{"compound": "low-density non-crystalline InGaZnO4 (mass density 4.75 g/cm³)", "system": "O atom (bonded to 1 In and 2 Zn; 2.84 Å from the defect) at interstitial H (charge -1; as H on metal; nearest metals Zn at 1.7 Å, In at 1.9 Å, In at 3.4 Å, Zn at 3.5 Å and Ga at 3.5 Å)", "method": "HSE06 on r2SCAN geometries", "remark": "such values missed their lab check; a learned potential made the glass; usually not the lowest form at this charge; includes a lasting rearrangement of the glass", "oxygen-17 quadrupolar coupling C_Q [MHz]": 4.45}